otherwise H-passivated 4H-SiC(0001), reaction BH2* → BH* + H* (decomposition of an adsorbed fragment; the group's H moves to a surface Si atom that is two bonds from its site) at two neighbouring top atoms (Si-BH2 and bare Si), surface supercell of 0.98 nm² by ωB97M-V//r2SCAN+rVV10 with a CCSD(T) cluster correction (remark: r2SCAN+rVV10 missed its lab check on barriers) => E_a 0.71 eV, reverse barrier 0.30 eV
the reaction SiI3OCH3* → CH3O* + SiI3* on Si-terminated TaSi2(10-12) by harmonic transition-state theory on rev-vdW-DF2 (remark: this method missed its lab check on barriers; the path may rise further; only an estimate, as no saddle converged; further bonds break past the saddle) => 200 °C forward rate constant, log10(k/s⁻¹) 8.4, 300 °C forward rate constant, log10(k/s⁻¹) 9.0, 400 °C forward rate constant, log10(k/s⁻¹) 9.4, log10 of the reverse rate coefficient in s⁻¹ per surface site at 300 °C, for unit coverages of the reacting species -2.4, log10 of the reaction probability per incident gas molecule at 300 °C -3.4
the reaction RhCl(CO)2* + H* → Rh(CO)2* + HCl* on Rh(111) precovered with 6.0 H per nm², 1.01 nm² cell by harmonic transition-state theory on rev-vdW-DF2 (remark: this method missed its lab check on clean surfaces' barriers; only an estimate, as no saddle converged; may be too fast, as any rise to the separated fragments isn't counted) => log10 k_fwd (s⁻¹ per site, unit coverages) at 200 °C -2.9, log10 k_fwd (s⁻¹ per site, unit coverages) at 300 °C 0.3, log10 k_fwd (s⁻¹ per site, unit coverages) at 400 °C 2.5
the aqueous equilibrium [Pb(H2O)6]²⁺ + C3H4N2 ⇌ [Pb(C3H4N2)(H2O)3]²⁺ + 3 H2O, ligand, in any protonation state: imidazole by PBE0-D3(BJ)/SMD//B3LYP-D4 with 12 explicit outer waters (remark: the same calculation in ωB97M-V/SMD missed its lab check; the method's mean absolute error on like measurements is 2.2 log units) => decadic logarithm of the complexation constant at 25 °C 3.0
R3m InGaZnO4 with H substituted for 1.56% of the O atoms (7.7×10²⁰ cm⁻³), crystal with Ga and Zn in separate layers, periodic array of neutral dopants, site beside 1 Ga and 3 Zn, at the undoped r2SCAN lattice, no spin-orbit coupling by LAK on r2SCAN geometries (remark: the same calculation in HSE06 missed its lab check; the Fermi level is uncertain) => ε_F − ε_v 2.989 eV, energy upshift ΔE of the fundamental absorption edge 1.019 eV
I on S's site in free-standing monolayer 2H-WS2 by hybrid DFT (HSE06) (remark: a further charge may be stable) => charge state with the lowest formation energy at midgap E_F 1 e, stable charge state, max. 1 e, smallest stable q (signed) 0.00 e
gas-phase dissociative electron attachment e⁻ + MgH(NMe2) → Mg(NMe2) + H⁻ by B2GP-PLYP-D3(BJ)//ωB97X-D3(BJ) (remark: not checked against measurements) => 0 K thermochemical threshold energy 2.34 eV
bare (100)-oriented TiN relative to amorphous Si3N4 with surface group densities of 4.3 nm⁻² for NH2 and 4.3 nm⁻² for NH, initial uptake of bis(ethylcyclopentadienyl)ruthenium after the inhibitor trimethoxy(propyl)silane (100 Pa; a layer with a one-molecule gap in each cell wherever it stays), precursor pressure of 10 Pa by transition-state theory on r2SCAN+rVV10 (no better than guessing on published processes) (remark: this method missed its lab check on sticking probabilities; first steps on ideal surfaces, not a film's selectivity; one patch of a glass that a learned potential made; the slab has a lower form; this approach missed its lab check on selectivity) => log₁₀ of the uptake selectivity ratio, TiN(100) over Si3N4, at 150 °C 18.3